AFQMC on cohesion (against r2SCAN) predicts that MgTeO4 (P2/c) has a correction by AFQMC to the cohesive energy of -0.05 eV per atom.
AFQMC on cohesion (against r2SCAN) predicts that beryllium sulphate (BeSO4) (I-4) has a correction by AFQMC to the cohesive energy of -0.08 eV per atom.
AFQMC on cohesion (against r2SCAN) predicts that cristobalite-type boron arsenate (I-4) has a correction by AFQMC to the cohesive energy of 0.01 eV per atom.
AFQMC on cohesion (against r2SCAN+rVV10) gives Sr4SeS3 (C2/m) a correction by AFQMC to the cohesive energy of -0.18 eV per atom.